transfer of one H atom from adsorbed CH3C(CH2)CH2 to the Ru(0001) surface to leave adsorbed trimethylenemethane (TMM), tmm: trimethylenemethane
functional: rev-vdW-DF2
C-H bond length in the transition state (breaking bond): 1.43 angstrom
absolute value of the transition-state imaginary frequency, frozen slab: 812 cm⁻¹
net Bader charge of the adsorbate at the transition state: -0.33 e
ZPE(TS) − ZPE(reactant state): -0.06 eV

CHCHCHCCHCHC(a) → CCHCHCCHCHC(a) + H(a) on the Rh(211) facet
functional: rev-vdW-DF2
C-H bond length in the transition state (breaking bond): 1.50 angstrom
absolute value of the transition-state imaginary frequency, frozen slab: 701 cm⁻¹
net Bader charge of the adsorbate at the transition state: -0.89 e
ZPE(TS) − ZPE(reactant state): -0.10 eV